1. tetragonal CdZn2S3(1 0 0) [#119], thickness t = 5.9 Å: HSE06@PBE ionization energy 6.62 eV
2. monoclinic GaAlAs2(0 1 0) [#8], thickness t = 10.1 Å: GGA-PBE ionization energy 5.02 eV
3. tetragonal MgPbO2(1 0 0) [#129], thickness t = 8.0 Å: HSE06@PBE ionization energy 5.67 eV
4. brookite TiO2(0 1 0), thickness t = 9.3 Å: GGA-PBE ionization energy 7.90 eV; vs experiment: TiO2 (anatase, I41/amd): ionisation energy 7.3 eV (valence band maximum relative to vacuum)
5. orthorhombic ZnBi(0 0 1) [#61], thickness t = 8.3 Å: GGA-PBE ionization energy 3.99 eV
6. trigonal AgCuI2(11-20) [#156], thickness t = 10.8 Å: GGA-PBEsol ionization energy 5.02 eV
7. Cd2SSe [R3m], (11-20) surface, 8.4 Å film: HSE06@PBE ionization energy 6.43 eV
8. wurtzite AlAs(10-10), thickness t = 3.5 Å: PBE+D3(BJ) ionization energy 5.62 eV; vs experiment: AlAs (F-43m): ionisation energy 6 eV
9. orthorhombic Cd2HgSSe2(1 0 0) [#44], thickness t = 8.5 Å: r²SCAN ionization energy 5.89 eV
10. Sn3S4Se2, nanosheet: GGA-PBE (remark: doubtful) ionization energy 6.29 eV
11. tetragonal gamma-LiAlO2(0 0 1), thickness t = 4.7 Å: GGA-PBE ionization energy 6.06 eV
12. metacinnabar (HgS), (1 1 0) face, thickness t = 6.2 Å: GGA-PBE ionization energy 5.64 eV; vs experiment: HgS (phase not stated): ionisation energy 5.9 eV (photoelectric threshold)
13. orthorhombic Cd2SnO4(0 1 0) [#55], thickness t = 10.0 Å: GGA-PBEsol ionization energy 5.99 eV
14. monoclinic In5GaAs6(0 1 0) [#8], thickness t = 19.5 Å: GGA-PBE ionization energy 4.78 eV
15. tetragonal MgZnO2(1 1 0) [#123], thickness t = 6.3 Å: LDA ionization energy 4.72 eV
16. cubic NaLiSiH6(1 1 0) [#216], thickness t = 5.0 Å: r²SCAN ionization energy 5.19 eV